Computed values

Q: What does r2SCAN shifted to the HSE06 gap give for Al₃Ca₃SbSi₂O₁₄ (P321)?
A: The refractive index at 589 nm (across c) is 1.70 and the refractive index at 589 nm (along c) is 1.71.

Task: estimate the r2SCAN+rVV10 shifted to the HSE06 gap result for C₅H₇NO₅S (P2₁/c).
Answer: refractive index at 589 nm (at 24° from a) 1.59, refractive index at 589 nm (along b) 1.65 and refractive index at 589 nm (at 30° from c) 1.66

Task: estimate the r2SCAN shifted to the HSE06 gap result for Mg₄B₂S₆O₂₅ (P-3).
Answer: refractive index at 589 nm (across c) 1.59 and refractive index at 589 nm (along c) 1.60

Q: What does r2SCAN+rVV10 shifted to the HSE06 gap give for YKGeSe₄ (P2₁)?
A: The refractive index at 589 nm (perpendicular to the ab plane) is 2.44, the refractive index at 589 nm (along b) is 2.61 and the refractive index at 589 nm (along a) is 2.64.

Q: What does r2SCAN+rVV10 shifted to the HSE06 gap give for RbCsGeSe₂S (C2/m)?
A: The refractive index at 589 nm (along b) is 2.09, the refractive index at 589 nm (at 4° from a) is 2.15 and the refractive index at 589 nm (nearly perpendicular to the ab plane) is 2.24.

Task: estimate the r2SCAN+rVV10 shifted to the HSE06 gap result for Re₂Cs₃NCl₁₀ (I4/mmm).
Answer: refractive index at 589 nm (across c) 1.97 and refractive index at 589 nm (along c) 2.24

Q: What does r2SCAN+rVV10 shifted to the HSE06 gap give for CdPbI₄ (C2/m)?
A: The refractive index at 589 nm (nearly perpendicular to the bc plane) is 2.46, the refractive index at 589 nm (along b) is 2.52 and the refractive index at 589 nm (at 7° from c) is 2.57.

Task: estimate the r2SCAN+rVV10 shifted to the HSE06 gap result for TlHIBr (R3m).
Answer: refractive index at 589 nm (across c) 1.91 and refractive index at 589 nm (along c) 2.15

Q: What does r2SCAN shifted to the HSE06 gap give for ordered Cd₀.₅Zn₀.₅S (Pmc2₁)?
A: The refractive index at 589 nm (along a) is 2.39, the refractive index at 589 nm (along b) is 2.41 and the refractive index at 589 nm (along c) is 2.42.

Task: estimate the r2SCAN+rVV10 shifted to the HSE06 gap result for SnPbLi₂Cl₆ (R3).
Answer: refractive index at 589 nm (across c) 2.07 and refractive index at 589 nm (along c) 2.05

Q: What does r2SCAN+rVV10 shifted to the HSE06 gap give for SnBaS₃ (Pnma)?
A: The refractive index at 589 nm (along a) is 3.03, the refractive index at 589 nm (along b) is 2.89 and the refractive index at 589 nm (along c) is 2.74.

Q: What does r2SCAN+rVV10 shifted to the HSE06 gap give for SnInAgTe₄ (I-4)?
A: The refractive index at 589 nm (across c) is 4.22 and the refractive index at 589 nm (along c) is 4.18.

Task: estimate the r2SCAN+rVV10 shifted to the HSE06 gap result for AgCsCl₄ (C2/c).
Answer: refractive index at 589 nm (along c) 2.21, refractive index at 589 nm (along b) 2.52 and refractive index at 589 nm (perpendicular to the bc plane) 2.91

Task: estimate the r2SCAN+rVV10 shifted to the HSE06 gap result for BiTm₂K₃Se₆ (C2/m).
Answer: refractive index at 589 nm (perpendicular to the ab plane) 2.50, refractive index at 589 nm (along b) 2.74 and refractive index at 589 nm (along a) 2.74

Task: estimate the r2SCAN+rVV10 shifted to the HSE06 gap result for Cd₂GeCl₆ (P-31m).
Answer: refractive index at 589 nm (across c) 2.06 and refractive index at 589 nm (along c) 1.99

Q: What does r2SCAN+U+rVV10 shifted to the HSE06 gap give for Mn₃KCs₂Cl₉ (R3m)?
A: The refractive index at 589 nm (across c) is 1.76 and the refractive index at 589 nm (along c) is 1.78.